At the DFT-HSE06 level, a Bi2 Fe1(101) slab (I4/mcm) (d_slab = 6.5 Å) shows a magnetic moment of 1.0 μB/atom.
At the PET-OMat-S (machine-learned potential) level, neutral Al_Sb (6-fold site) in Al1 As3 In5 Sb3 (Amm2) (24-atom supercell, elemental reference states) shows a formation energy of 0.6 eV.
At the DFT-PBEsol level, Cl substituting for C (next to 6 Ti) in Ti3TaGa2C2 (P3m1) (1 in 8) (remark: doubtful) shows a substitution energy of 1.3 eV.
According to r²SCAN+SOC, a Lu1 P1 Pt1(112̄0) slab (P6̄m2) (d_slab = 6.1 Å) has a density of states within about 0.2 eV of the Fermi level of 0.312 states/eV per atom.
At the DFT-r2SCAN level, a neutral Sc-on-Ta antisite in Sc3TaCo4 (P4/mmm) (32-atom cell, from the pure elements) shows a formation energy of -0.3 eV.
At the TASK level, Ir_Co (site 7 of 7) in Co7 Fe5 (P3m1) (14.3% Ir doping) (remark: doubtful: the result may owe much to the strain of another method's geometry) shows a net spin moment of the cell of 24.82 μB and a largest spin moment on one atom of 2.830 μB.
According to DFT-r2SCAN, Cu1 Pd12 Pt1 Ta2 (I4/mmm) has a formation energy of -0.3 eV/atom.
At the PET-OMat-S (machine-learned potential) level, Al5 Co1 Cu2 Ru1 (Imm2) shows a formation energy of -0.1 eV/atom.
At the DFT (LDA) level, a Ba4 Br1 H1 N2(112̄0) slab (R3̄m) (d_slab = 10.0 Å) shows an electron affinity of 0.8 eV.
According to r²SCAN+SOC, a rubidium hexafluorobismuthate(112̄0) slab (R3̄) (d_slab = 3.9 Å) has an ionization potential of 10.1 eV.
According to PET-OMat-S (machine-learned potential), neutral Laᵢ in Fe1 Ga3 Ge2 La3 (P31m) (27-atom supercell, elemental reference states) has a formation energy of 2.2 eV.
According to OFR2, a Ni1 Ru1 Sc1 Zn1(110) slab (F4̄3m) (d_slab = 4.3 Å) has a density of states within about 0.2 eV of the Fermi level of 1.017 states/eV per atom.
According to HISS, neutral Oᵢ in O4 Ta1 V1 (P2/c) (supercell size: 24 atoms) has a calculated gap between filled and empty levels of 2.638 eV, a net spin moment of the cell of 6 μB and a largest spin moment on one atom of 1.664 μB.
According to DFT-r2SCAN, Se_S in Au1 Rb1 S2 Zn1 (C2/m) (1 of 12 replaced) has a lattice constant a of 6.088 Å, a lattice constant b of 13.14 Å, a lattice constant c of 6.362 Å, a mean distance from the doped site to its 3 nearest neighbours of 2.480 Å and a change in volume per atom of 0.870 %.
According to DFT-r2SCAN, neutral v_Si in Ba3 O1 Si1 (Imma) (30-atom supercell, elemental reference states) has a formation energy of 2.4 eV.
At the DFT-PBEsol level, the (100) surface of Hf2BN (Cmcm) (8.3 Å film) shows a surface energy of 3.0 J/m2.